Simulation summary

## amorphous In-Ga-Zn oxide (In:Ga:Zn = 2:1:1), O atom (bonded to 1 In, 1 Ga and 1 Zn; to 2 In, 1 Ga and 1 Zn without the defect; 3.49 Å from the defect) at interstitial H (charge +1; as a hydroxyl; nearest metals Zn at 2.3 Å, Zn at 2.3 Å, In at 2.6 Å, Ga at 2.8 Å and In at 3.0 Å)
HSE06 on r2SCAN geometries results
remark: such values missed their lab check; a learned potential made the glass; the sign means little, as η is near 1
¹⁷O quadrupolar coupling constant C_Q: -4.11 MHz

## monoclinic IGZO (InGaZnO4) (No. 10), Sn substituting for In complexed with a Zn-site vacancy, Ga and Zn ordered in rows, charge 0, spin 1/2, on the In site with 6 O at a mean 2.19 Å, about C1 symmetry, nucleus: O with 2 Ga at 1.87 to 2.17 Å and 2 Zn at 2.00 to 2.02 Å, 2.53 Å from the atom with the most spin
hybrid DFT (HSE06) results
remark: this charge is never the stable one
isotropic ¹⁷O HFCC: -12.6 MHz
anisotropic ¹⁷O hyperfine coupling constant b (A∥ = a + 2b): -13.9 MHz
¹⁷O nuclear quadrupole coupling e²Qq/h: -2.80 MHz
asymmetry parameter of the electric-field-gradient (EFG) tensor: 0.19
Voronoi spin population of the atom: 0.076 electrons
N_s↑ − N_s↓ in the atom's PAW sphere: 0.002 electrons

## Y_Ta in a-Ta2N, mean over sites
RPBE on r2SCAN geometries results
remark: not checked against measurements; a learned potential made the glass; some hops end in hardly any well; only 1 site gave a value; sites were chosen for an easy hop of the host's atom
relative activation energy for vacancy hopping vs Ta (barrier difference less binding): -1.38 eV

## conversion of adsorbed Ti(N(CH3)2)2Cl2 and AlH2 species into adsorbed Ti(N(CH3)2)2Cl and AlH2Cl species on γ-TiAl(110) with Al termination
harmonic transition-state theory on RPBE//rev-vdW-DF2 results
log10 of the forward rate coefficient in s⁻¹ per surface site at 200 °C, for unit coverages of the reactants: 7.4
log10 of the forward rate coefficient in s⁻¹ per surface site at 300 °C, for unit coverages of the reactants: 8.3
log10 of the forward rate coefficient in s⁻¹ per surface site at 400 °C, for unit coverages of the reactants: 9.0

## 4H-SiC (P63mc), Mo on Si's site, on the 2a site with 4 C neighbours at a mean 1.88 Å
hybrid DFT (HSE06) results
zero-phonon line (ZPL) for electron capture at q = +1: 1.95 eV
Franck–Condon shift for electron capture at charge +1: 0.34 eV
avg. phonon energy (e⁻ capture at q = +1): 96 meV
S (Huang–Rhys, lower bound) for e⁻ capture at q = +1: 3.6
classical energy barrier to non-radiative electron capture by the defect in charge state +1: 1.88 eV
PL peak position for radiative electron capture by the +1 charge state: 1.61 eV

## zinc blende Al0.83Sc0.17N in which O replaces 12.5% of the anions and 4.17% of the cation sites are vacant for charge compensation, stress-free, one quasi-random Al38Sc8N42O6 cell
r2SCAN+rVV10 results
average Bader charge of Al: 2.49 e
average Bader charge of Sc: 1.90 e
average Bader charge of N: -2.38 e
average Bader charge of O: -1.66 e

## bare W(110) against amorphous Si3N4 having 4.3 NH2 and 4.3 NH sites per nm², initial uptake of HfCl4 after the inhibitor methanesulfonic acid (100 Pa; a layer with a one-molecule gap in each cell wherever it stays), precursor at 10 Pa
transition-state theory on r2SCAN+rVV10 (no better than guessing on published processes) results
remark: this method missed its lab check on sticking probabilities; first steps on ideal surfaces, not a film's selectivity; one patch of a glass that a learned potential made; the limits are for a further step that takes 1 s or no time; the slab has a lower form; this approach missed its lab check on selectivity; uptake on Si3N4 may be too high; uptake on W(110) is rough
log10 uptake-rate ratio, W(110) over Si3N4, at 150 °C (lower bound): -2.2
log10 uptake-rate ratio, W(110) over Si3N4, at 250 °C (lower bound): -1.1
upper limit of the log10 uptake-rate ratio W(110)/Si3N4 at 150 °C: 3.8
upper limit of the log10 uptake-rate ratio W(110)/Si3N4 at 250 °C: 4.0

## N on O's site in amorphous In-Ga-Zn oxide (In:Ga:Zn = 1:3:2), at an O site originally bonded to Ga at 1.82 Å, Ga at 1.88 Å, Zn at 1.94 Å
DFT (r2SCAN) results
remark: a learned potential made the glass; not checked against measurements, and a related check on crystals missed; the RPA puts such levels lower in energy; one site in one model
transition level (-/+) below E_c: 0.96 eV

## cubic rhodium (Rh) (No. 225), substitutional Sc impurity
RPBE + defect scattering theory results
Δρ_0/c in the dilute limit: 2.85 μΩ cm per at.%

## gas-phase reaction SiI4 + HF → SiFI3 + HI
ωB97M-V//PBE0-D3(BJ) results
298 K reaction enthalpy: -57.9 kJ mol⁻¹
ΔG_r at 298 K and 1 bar: -64 kJ mol⁻¹
ΔG_r at 500 K and 1 bar: -69 kJ mol⁻¹
ΔG_r at 700 K and 1 bar: -75 kJ mol⁻¹

## Ta2O5 in non-crystalline form, reaction Ta-O + H2 → Ta-H + H-O of one molecule with one Ta-O bond, at one 2.02 Å bond picked as typical, with the attacked Ta bonded to 6 O, and the leaving O to 2 Ta at an angle of 167° to the bond
PBE0-D3(BJ) on r2SCAN+rVV10 geometries results
remark: a learned potential made the glass; reducing the cations instead may be far more favourable; the attacked bond doesn't fully break; a higher saddle may lie on the way
calculated supercell bandgap at the Γ point in the transition state: 4.63 eV

## Cl2 adsorbed on dried amorphous SiO2, with strained, exposed Si and 1.4 free OH per nm², coverage 0.69 per nm², intact
r2SCAN+rVV10 results
remark: one small patch, and a learned potential made the glass; the surface is metastable, as it has a lower form
adsorbate net charge from Bader analysis: -0.05 e
vacuum level shift ΔE_vac due to adsorption: 0.08 eV

## O atom loss on electron ionization of gaseous CF3CO leaving a rearranged CF3C⁺ cation and 2 free electrons, parent molecule: trifluoroacetyl radical
ωB97M-V//ωB97X-D3(BJ) results
remark: not checked against measurements
E_th (thermochemical, 0 K): 16.42 eV

## isolated Cu atom on free-standing Stone-Wales-defected graphene
RPBE on r2SCAN+rVV10 geometries results
remark: the same calculation in r2SCAN+rVV10 missed its lab check
E_b at the lowest-energy site, relative to the free atom (positive = bound): 0.35 eV
energy of the transition state for crossing the sheet, with the free atom as zero: 4.37 eV
energy at the most stable site relative to an adatom on the pristine sheet: -0.45 eV
ΔE_TS for passing through the sheet (ref. adatom on pristine sheet): 4.27 eV

## O-vacancy defect near the interface of an amorphous ZrO2 film on amorphous Al2O3, 0.3 Å into the amorphous Al2O3 from interface 2, at a site bonded to 1 Al + 2 Zr, Fermi level at the VBM of amorphous ZrO2, against O2 molecules
hybrid DFT (HSE06) results
remark: one site in one model; the defect moves or rebonds away from this site; not converged with the cell's size; a lower structure may be missing; not checked against measurements
formation energy (q = +2): -3.10 eV

## rhombohedral Mo6SbS8 (No. 148), r2SCAN structure
LAK results
⟨v_F⟩: 1.90 ×10⁵ m/s